DFT results

## nitrogen substituting for oxygen in amorphous indium gallium zinc oxide (In:Ga:Zn = 2:1:2), on O site, pre-defect bond distances 1.96 Å to Zn and 2.10/2.18/2.33 Å to In
HISS results
remark: a learned potential made the glass; not checked against measurements, and a related check on crystals missed; a single hole may be bound too weakly; one site in one model; may include the glass's own relaxation; includes a lasting rearrangement of the glass
(0/+1) thermodynamic transition level below the conduction band edge: 0.68 eV
(0/+1) thermodynamic transition level above the valence band edge: 2.62 eV

## an isolated pair of neutral Ti and As atoms, lowest electronic state found, head-on collision, by centre-of-mass energy
scalar-relativistic PBE0 results
remark: not checked against measurements
minimum internuclear distance at a collision energy of 1 eV: 1.763 angstrom
minimum internuclear distance at a collision energy of 3 eV: 1.682 angstrom
minimum internuclear distance at a collision energy of 10 eV: 1.510 angstrom
minimum internuclear distance at a collision energy of 30 eV: 1.285 angstrom
minimum internuclear distance at a collision energy of 100 eV: 1.017 angstrom
minimum internuclear distance at a collision energy of 300 eV: 0.771 angstrom

## amorphous InGaZnO4 of low density (5.24 g/cm³), metal with the most spin at an O vacancy holding one H (charge 0; with one electron trapped on metals)
r2SCAN meta-GGA results
remark: not checked against measurements; a learned potential made the glass; this method's Ga and In couplings were 30 to 70% too small in two measured radicals; the isotropic part lacks core polarization; such forms are almost never the stable ones; some sites may ionize in a larger cell
isotropic ¹¹⁵In hyperfine coupling (mean over 8 sites where that is In): 4823 MHz
minimum isotropic ¹¹⁵In hyperfine coupling constant among 8 sites where that atom is In: 2695 MHz
¹¹⁵In isotropic hyperfine parameter a_iso (upper end of the range over 8 sites where that metal is In): 6834 MHz
scatter (1σ) of the isotropic ¹¹⁵In hyperfine coupling (over 8 sites where that is In): 1568 MHz

## thermal ALD of RuAl on Al-terminated RuAl(100) from Ru(C6H6)(chd), then AlH(CH3)2, doses: 10 Pa for 2 s then 100 Pa for 10 s, with 5 s purges, chd: 1,3-cyclohexadiene
a mean-field microkinetic model on rev-vdW-DF2 (worse than guessing on published processes) results
remark: this model missed its lab check; growth from the precursor alone may be false; the model has no sink for the precursor's carbon, so any that stays limits growth; no growth of RuAl, with solid C favoured; that may be false, as this functional puts deposition too far uphill; not yet steady
net areal density of Al atoms added per cycle at 200 °C: 0.10 atoms/nm²
net areal density of Ru atoms added per cycle at 200 °C: 0.00 atoms/nm²

## perovskite SrTiO3 with 7 Ca for Sr in 8 formula units, one quasi-random cell, stress-free, space group Pm, pseudocubic axes a ≤ b ≤ c
r2SCAN+rVV10 results
remark: not checked against measurements
a: 3.815 angstrom
b-axis lattice constant: 3.824 angstrom
c lattice parameter: 3.826 angstrom
V per formula unit: 55.82 Å³
average cation–anion–cation bond angle between linked octahedra: 156.0 degrees
largest absolute difference between a cell angle and 90°: 0.7 degrees

## 4-atom W cluster on α-SiO2(101) (cristobalite) with a surface F density of 4.9 nm⁻², most stable cluster geometry obtained, surface reaction not included
DFT (PBEsol) results
remark: the same calculation in r2SCAN+rVV10 missed its lab check; a much lower form may have been missed; rests on an intact structure that is metastable against reacting with the surface; a cluster reacted with the surface in this method
energy gain per atom on clustering of isolated adatoms (positive if clustering is favorable): 4.59 eV
energy cost of splitting off one atom as an isolated adatom: 6.23 eV
energy per atom relative to the bulk metal: 4.47 eV
binding energy per atom relative to free atoms (positive = bound): 4.67 eV
energy cost of dividing into two surface-bound clusters with 2 and 2 atoms: 5.64 eV

## amorphous In-Ga-Zn oxide (In:Ga:Zn = 2:1:1), In atom (neighbours O at 2.07, 2.10, 2.15, 2.19 and 2.40 Å; nearest metal Zn at 3.31 Å; 3.0 Å from the defect) at interstitial H (charge +1; as a hydroxyl; nearest metals Zn at 2.3 Å, Zn at 2.3 Å, In at 2.6 Å, Ga at 2.8 Å and In at 3.0 Å)
HSE06 on r2SCAN geometries results
remark: such values missed their lab check, which had only other elements; a learned potential made the glass
C_Q(¹¹⁵In): 384 MHz
electric field gradient asymmetry parameter: 0.84

## near-interface Ge dangling bond backed by three O, GeO2 on Ge(001), 3.7 Å into the amorphous GeO2 from interface 2, total charge 0, reaction: Ge-H + H′2 → Ge-H′ + HH′
r2SCAN meta-GGA results
remark: one path at one site in one model; the products have a lower arrangement; not checked against measurements
final-state energy relative to the isolated neutral passivated site and gas-phase H2: 0.24 eV

## Ge–Ba pair (neutral atoms, isolated), lowest-energy electronic solution found, interaction potential in units of the bare nucleus–nucleus Coulomb energy
scalar-relativistic r2SCAN results
remark: not checked against measurements
φ(r = 0.3 Å): 0.121
φ(r = 0.35 Å): 0.0960
φ(r = 0.4 Å): 0.0762
φ(r = 0.45 Å): 0.0602
φ(r = 0.5 Å): 0.0486
φ(r = 0.6 Å): 0.0329

## freestanding (110)-oriented film of rocksalt MgO (Fm-3m, 10 cation layers thick), under -2% biaxial strain, clean surfaces
r2SCAN+rVV10 results
remark: the same calculation in HSE06 missed its lab check; the k-mesh can miss a band edge
IP (bulk VBM, average of both sides): 5.66 eV

## a Si vacancy near the interface of SiO2 on Si(001) under 1.5% biaxial tension, 7.6 Å into the Si from interface 1, at a site bonded to 4 Si, Fermi level at the VBM of Si, against Si
r2SCAN meta-GGA results
remark: one site in one model; not checked against measurements
E^f (q = +2): 4.49 eV
E^f (q = +1): 4.00 eV
E^f (q = 0): 3.98 eV
E^f (q = -1): 4.28 eV

## the gas-phase dissociative ionization e⁻ + SnBrI3 → SnBrI2⁺ + I + 2 e⁻
PBE0-D3(BJ)//ωB97X-D3(BJ) results
remark: not checked against measurements
thermochemical threshold at 0 K: 10.16 eV